{"formula": "HfGe3O8", "sg": "#12", "case": "on the lattice of HfTi3O8", "xc": "r²SCAN", "calculated band-gap energy [eV]": 1.91}
{"formula": "Cu2ScAlO4", "sg": "P-3m1", "xc": "MACE-MPA-0 (machine-learned potential)", "single-crystal elastic constant C44 [GPa]": 25.59}